According to SevenNet-l3i5 (machine-learned potential), the (11-20) surface of Cs3Rb2CuSb2 (space group R-3m) (12.5 Å film) has a surface energy σ of 0.1 J/m2. According to DFT-HSE06, Cs2TlAs (0 1 0) (space group P21/m, No. 11) (7.5 Å film) has an ionization potential of 2.6 eV. At the WC level, In5Cl3I2 (space group C2/m, No. 12) (remark: doubtful: it includes the strain energy of another functional's geometry) shows a ΔHf of -0.8 eV per atom. At the rMS-RPBEl level, a Cr-on-Fe substitution in Fe2PtPdSi2 (space group P4mm, No. 99) (1 in 8) (remark: doubtful: it includes the strain energy of another functional's geometry) shows a substitution energy of 0.5 eV. According to DFT-PBEsol, an Al-on-Ni substitution in ZrNi3S3 (space group R-3, No. 148) (1 in 12) has a substitution energy of 0.0 eV. At the r2SCAN+SOC level, a neutral Te-on-Sb antisite (site 1 of 2) in Ba8Sb5Te (space group I-4) (28-atom cell) (remark: doubtful: the average over energy may be far from the value at the Fermi level itself, and can even change the other way) shows a density of electronic states g(E) within roughly 0.4 eV on either side of the Fermi level of 0.514 states/eV per atom. At the DFT (LDA) level, a two-dimensional structure of Sn4PtS10 (space group C2/m, No. 12) (1 layer) (remark: doubtful: it includes the strain energy of another functional's geometry) shows a ΔHf of -0.5 eV per atom. According to DFT-r2SCAN, MgScIrNi (1 1 0) (space group F-43m, No. 216) (6.6 Å film) has a work function Φ of 4.1 eV. At the optB88-vdW level, the (100) surface of MgLu2Ge2 (space group P4/mbm) (10.6 Å film) shows a density of electronic states g(E) within roughly 0.2 eV on either side of the Fermi level of 0.408 states/eV per atom. According to DFT-PBEsol, CuInO3 (11-20) (space group R3m, No. 160) (8.5 Å film) (remark: doubtful: the cells may differ in a second way, such as a distortion that only some of them made, so their differences needn't come from the stated change) has an ionization potential of 5.9 eV. According to MACE-MPA-0 (machine-learned potential), the (11-20) surface of Nb4AlSiC2 (space group P-6m2) (4.7 Å film) has a surface energy σ of 2.3 J/m2. At the DFT-PBEsol level, Ti2AgAl3 (0 1 0) (space group Cmmm, No. 65) (18.6 Å film) shows a surface energy σ of 2.0 J/m2. At the SOGGA11 level, UAu2Al2 (space group Cmme, No. 67) (remark: not the ground state) shows a density of electronic states g(E) within roughly 0.4 eV on either side of the Fermi level of 1.462 states/eV per atom, a spin polarization near the Fermi level of 63.27 % and a maximum site-projected spin moment of 2.236 Bohr magnetons. At the mBEEF level, a Sb-on-Se substitution (site 6 of 6) in HfTiSSe3 (space group P3m1, No. 156) (1 in 18) shows a density of electronic states g(E) within roughly 0.4 eV on either side of the Fermi level of 0.324 states/eV per atom. At the DFT-r2SCAN level, TiFe2Ir (space group F-43m, No. 216) shows a density of electronic states g(E) within roughly 0.4 eV on either side of the Fermi level of 0.394 states/eV per atom, a spin polarization near the Fermi level of -5.01 % and a maximum site-projected spin moment of 3.061 Bohr magnetons. At the HSE12s level, ilmenite MgTiO3 shows a calculated largest energy gap near the Fermi level of 5.598 eV and a calculated HOMO-LUMO gap of 5.598 eV. Experiment gives it a band gap of 3.7 eV (298 K).